formula  symmetry  theory  result
OsSrO3  No. 12  r2SCAN  sizes of spin moments (with spin-orbit coupling, Os) 0.46 μB
TlMgCe  No. 189  r2SCAN  sizes of spin moments (with spin-orbit coupling, Ce) 1.08 μB
Pt7Ni5  No. 2  r2SCAN  sizes of spin moments (with spin-orbit coupling, Pt) 0.33 μB; net spin moment (with spin-orbit coupling) 6.64 μB per formula unit
RbAgOsBr6  C2  r2SCAN+rVV10  sizes of spin moments (with spin-orbit coupling, Os) 1.09 μB
Co9WTa2  No. 123  r2SCAN  sizes of spin moments (with spin-orbit coupling, Ta) 0.25 μB; sizes of spin moments (with spin-orbit coupling, W) 0.27 μB; net spin moment (with spin-orbit coupling) 4.63 μB per formula unit
VNp3Li4Se8  No. 166  r2SCAN  sizes of spin moments (with spin-orbit coupling, Np) 3.39 μB; sizes of spin moments (with spin-orbit coupling, V) 2.52 μB; net spin moment (with spin-orbit coupling) 13.62 μB per formula unit
PuNpNa2Cl8  No. 10  r2SCAN+U  sizes of spin moments (with spin-orbit coupling, Np) 3.55 μB; sizes of spin moments (with spin-orbit coupling, Pu) 4.53 μB; net spin moment (with spin-orbit coupling) 0.97 μB per formula unit
Am2Th3O9  No. 119  r2SCAN  sizes of spin moments (with spin-orbit coupling, Am) 5.14 μB; net spin moment (with spin-orbit coupling) 11.68 μB per formula unit
PaCrGe2O8  No. 119  r2SCAN+U  sizes of spin moments (with spin-orbit coupling, Cr) 2.57 μB
Pt7Eu3B2  No. 166  r2SCAN  sizes of spin moments (with spin-orbit coupling, Eu) 6.74 μB; net spin moment (with spin-orbit coupling) 20.64 μB per formula unit
BiBa3N2  No. 63  r2SCAN+rVV10  sizes of spin moments (with spin-orbit coupling, N) 0.20 μB
Sc2Hf3Co2  C2/m  r2SCAN  sizes of spin moments (with spin-orbit coupling, Co) 0.96 μB